{"compound": "NO adsorbate on a substrate-free WSe2 monolayer", "system": "0.66 intact molecules per nm²", "method": "r²SCAN+rVV10", "smallest interatomic distance between non-bonded adsorbate N and surface Se atoms [Å]": 3.20, "maximum change in N–O bond length upon adsorption [Å]": 0.002}